formula, case, theory, vacuum work function [eV]
lautite (CuAsS), "(001) surface, film thickness 8.2 Å", PBEsol, 4.86